Crystal, Symmetry, Case, Theory, Remark, Result
HfO2, Pca21, "vacancy–Y complex (VO–YHf), charge 0, spin 1/2, on the O site with 3 Hf at a mean 2.10 Å, about C1 symmetry, nucleus: O with 4 Hf at 2.09 to 2.33 Å, 2.2 Å from the atom with the most spin", HSE06, the electron may be partly the host's own, isotropic ¹⁷O hyperfine coupling a -16.2 MHz; axial ¹⁷O hyperfine coupling b (A∥ = a + 2b) -4.82 MHz; net spin on the atom (in its Voronoi cell) 0.075 electrons; net s spin on the atom (in its PAW sphere) 0.002 electrons; net p spin on the atom (in its PAW sphere) 0.019 electrons
baddeleyite (ZrO2), -, "Ti–Ga complex (TiZr–GaZr), charge 0, spin 1/2, about C1 symmetry, nucleus: O with 1 Ga at 1.99 Å and 3 Zr at 2.22 to 2.40 Å, 2.59 Å from the atom with the most spin", DD-PBE0 on HSE06 geometries, "a lower, rearranged state exists", isotropic ¹⁷O hyperfine coupling a -8.98 MHz; axial ¹⁷O hyperfine coupling b (A∥ = a + 2b) -9.47 MHz; quadrupole coupling eQVzz/h of ¹⁷O -2.81 MHz; net spin on the atom (in its Voronoi cell) 0.054 electrons
θ-Al2O3, C2/m, "F on O's site next to Ga on Al's site, charge 0, spin 1/2, on the Al site with 4 O at a mean 1.77 Å and the O site with 3 Al at a mean 1.83 Å, about Cs symmetry, nucleus: O with 3 Al at 1.77 to 1.88 Å, 3.46 Å from the atom with the most spin, mean of 2 alike", PBEsol on HSE06 geometries, this charge is never the stable one, isotropic ¹⁷O hyperfine coupling a -13.4 MHz; axial ¹⁷O hyperfine coupling b (A∥ = a + 2b) -0.80 MHz; quadrupole coupling eQVzz/h of ¹⁷O 3.12 MHz; net spin on the atom (in its Voronoi cell) 0.009 electrons
quartz-type GeO2, -, "Y–Y complex (YGe–YGe), charge -1, spin 1/2, about C1 symmetry, nucleus: O with 2 Ge at 1.74 to 1.75 Å, 2.65 Å from the atom with the most spin", PBEsol on HSE06 geometries, this charge is never the stable one, isotropic ¹⁷O hyperfine coupling a -0.06 MHz; axial ¹⁷O hyperfine coupling b (A∥ = a + 2b) -9.24 MHz; quadrupole coupling eQVzz/h of ¹⁷O -7.31 MHz; net spin on the atom (in its Voronoi cell) 0.053 electrons
β-Ga2O3, C2/m, "vanadium (V, which isn't a vacancy) on Ga's site, charge 0, spin 1, on the Ga site with 6 O at a mean 2.00 Å, about Cs symmetry, nucleus: O with 2 Ga at 1.84 Å and 1 V at 1.95 Å, 1.95 Å from the atom with the most spin", HSE06, -, isotropic ¹⁷O hyperfine coupling a 4.01 MHz; axial ¹⁷O hyperfine coupling b (A∥ = a + 2b) 1.44 MHz; quadrupole coupling eQVzz/h of ¹⁷O 4.96 MHz; field-gradient asymmetry η 0.28; net spin on the atom (in its Voronoi cell) 0.008 electrons; net s spin on the atom (in its PAW sphere) -0.001 electrons
MgO, -, "Zn replacing Mg (ZnMg), charge +1, spin 1/2, about D2h symmetry, nucleus: O with 1 Zn at 2.02 Å and 5 Mg at 2.13 to 2.23 Å, with the most spin, mean of 2 alike", HSE06, -, isotropic ¹⁷O hyperfine coupling a -26.0 MHz; axial ¹⁷O hyperfine coupling b (A∥ = a + 2b) -38.7 MHz; quadrupole coupling eQVzz/h of ¹⁷O -6.51 MHz; field-gradient asymmetry η 0.01; net spin on the atom (in its Voronoi cell) 0.238 electrons; net s spin on the atom (in its PAW sphere) 0.005 electrons
HfZrO4, Pc, "Ga–F complex (GaHf–FO), polar orthorhombic phase, Hf and Zr in alternate (001) planes, charge -1, spin 1/2, on the O site with 2 Hf and 1 Zr at a mean 2.11 Å, about C1 symmetry, nucleus: O with 1 Ga at 2.00 Å and 2 Zr at 2.01 to 2.12 Å, 2.0 Å from the atom with the most spin", DD-PBE0 on HSE06 geometries, this charge is never the stable one, isotropic ¹⁷O hyperfine coupling a -53.1 MHz; axial ¹⁷O hyperfine coupling b (A∥ = a + 2b) -6.10 MHz; quadrupole coupling eQVzz/h of ¹⁷O -2.40 MHz; net spin on the atom (in its Voronoi cell) 0.045 electrons